Simulation summary

compound, functional, remark, thermochemical threshold energy at 0 K [eV]
the gas-phase dissociative electron attachment e⁻ + HfF(OH)2 → HfF(OH) + OH⁻, CCSD(T)//ωB97X-D3(BJ), not checked against measurements, 3.58
gas-phase Al(NH2)⁺ production via e⁻ + Al(NH2)2 → Al(NH2)⁺ + NH2 + 2e⁻, B2GP-PLYP-D3(BJ)//ωB97X-D3(BJ), not checked against measurements, 11.00